Compound	Symmetry	Method	Result
K2LiCrCl6	P-3m1, #164	r2SCAN+U+rVV10	electron eff. mass (ab plane) 2.4 m_0
BaAg4S3	Cmcm, #63	DFT-r2SCAN	electron effective mass me* along the a direction 0.19 m_0; electron effective mass along the c axis 0.23 m_0; electron effective mass me* along the b direction 0.70 m_0